Calculated properties

At the DD-r2SCANH level, B1 MgO shows a calculated band gap Eg of 8.65 eV. Experimentally, MgO (Fm-3m) has a band gap of 7.67 eV (ground-state structure, not zinc-blende).

According to r2SCAN+rVV10, tetragonal BaLa4Y3Sb3Te5 in P4/mmm, tetragonal has a shear modulus of 31 GPa and an elastic modulus (E) of 79 GPa.

At the HSE06 level, GaOF in P-3 shows a calculated band gap Eg of 5.45 eV.

According to r2SCAN, Ni3P in I-4 has a density of 8.08 g/cm^3, an E_hull (compound itself excluded from the hull) of -16 meV atom⁻¹, a cohesive energy (E_coh) of 4.77 eV per atom and a DOS(EF) of 0.53 per eV per atom. Experimentally, it has a density of 7.7 g/cm³ (Fe3P type, 298 K).

According to r2SCANh, triclinic PbCu16In8B7HSe31 in P1, triclinic has a density of 5.84 g/cm^3 and an E_hull (compound itself excluded from the hull) of 59 meV atom⁻¹.

According to r2SCAN+U+rVV10, trigonal Ni2GeTc2TeO14 in P-31c, trigonal has a density of 4.91 g/cm^3 and an E_hull (compound itself excluded from the hull) of 11 meV atom⁻¹.

According to r2SCAN, orthorhombic Zr5Pt2In4 in Pnnm, orthorhombic has a mean atomic volume of 21.0 Å³ per atom.

According to r2SCAN, triclinic BiHf7O16(211) in P1, triclinic (remark: may be polar) has an E_surf of 1.18 J m-2.